Computed values

MgTeCl6 (R-3) | r²SCAN+rVV10 with independent particles and G0W0's gap, at 230 nm | birefringence at 230 nm (if below the direct band gap): 0.317 | refractive index n at 230 nm (below the direct band gap): 2.67
CaAs<sub>2</sub>O<sub>6</sub> (P-31m) | r²SCAN with independent particles and G0W0's gap, at 230 nm | birefringence at 230 nm (if below the direct band gap): 0.073 | refractive index n at 230 nm (below the direct band gap): 1.90